Relaxed structures from a DFT study of atomic O adsorbed on Mo(110) precovered with 10.7 CO per nm²

They can include metastable forms and reference structures, such as a clean host or a free molecule. Learned potentials proposed many of the starting structures, and made any amorphous part.

A slab (C12Mo64O13), relaxed in rev-vdW-DF2 with the first 32 atoms held:
89
Lattice="10.9074 0 0 -3.6358 10.2836 0 0 0 22.5" pbc="T T F"
Mo 0 0 6
Mo 2.727 0 6
Mo 5.454 0 6
Mo 8.181 0 6
Mo -0.909 2.571 6
Mo 1.818 2.571 6
Mo 4.545 2.571 6
Mo 7.272 2.571 6
Mo -1.818 5.142 6
Mo 0.909 5.142 6
Mo 3.636 5.142 6
Mo 6.363 5.142 6
Mo -2.727 7.713 6
Mo 0 7.713 6
Mo 2.727 7.713 6
Mo 5.454 7.713 6
Mo 0.909 1.285 8.226
Mo 3.636 1.285 8.226
Mo 6.363 1.285 8.226
Mo 9.089 1.285 8.226
Mo 0 3.856 8.226
Mo 2.727 3.856 8.226
Mo 5.454 3.856 8.226
Mo 8.181 3.856 8.226
Mo -0.909 6.427 8.226
Mo 1.818 6.427 8.226
Mo 4.545 6.427 8.226
Mo 7.272 6.427 8.226
Mo -1.818 8.998 8.226
Mo 0.909 8.998 8.226
Mo 3.636 8.998 8.226
Mo 6.363 8.998 8.226
Mo 10.895 0.029 10.423
Mo 4.586 2.561 10.437
Mo 3.612 5.159 10.449
Mo 5.439 7.734 10.411
Mo 8.175 0.001 10.457
Mo 1.826 2.596 10.451
Mo 7.292 2.55 10.452
Mo 9.993 2.568 10.463
Mo -1.803 5.118 10.459
Mo 0.9 5.144 10.464
Mo 6.361 5.148 10.475
Mo 0.021 7.693 10.465
Mo 2.718 7.716 10.455
Mo 8.175 7.712 10.481
Mo -0.921 10.265 10.464
Mo 1.821 10.275 10.46
Mo 2.786 3.827 12.574
Mo 5.439 3.86 12.586
Mo 7.217 6.44 12.624
Mo -1.866 9.008 12.617
Mo 6.312 8.955 12.646
Mo 0.858 1.215 12.697
Mo 3.61 1.303 12.694
Mo 6.363 1.273 12.689
Mo 9.086 1.283 12.72
Mo 8.169 3.851 12.682
Mo 4.51 6.399 12.651
Mo -0.97 6.453 12.68
Mo 0.884 9.002 12.691
Mo 3.624 8.977 12.719
Mo 0.011 3.88 12.777
Mo 1.786 6.408 12.79
O 1.613 4.626 13.887
C 7.201 4.547 14.322
C 5.543 1.945 14.42
C 2.75 2.039 14.387
C -1.888 7.108 14.355
C -0.018 9.622 14.411
C 0.188 1.001 14.606
C 8.348 1.692 14.571
C -0.91 4.274 14.553
C 4.126 6.159 14.645
C 1.074 7.064 14.581
C 5.985 8.659 14.642
C 3.009 9.409 14.614
O 6.834 4.819 15.402
O -2.24 7.362 15.444
O 5.348 2.229 15.536
O 2.558 2.358 15.491
O -0.36 9.737 15.523
O 8.174 1.816 15.712
O -1.088 4.404 15.693
O 0.883 7.151 15.721
O 0.044 0.91 15.753
O 3.96 6.019 15.778
O 5.878 8.534 15.786
O 2.833 9.534 15.753
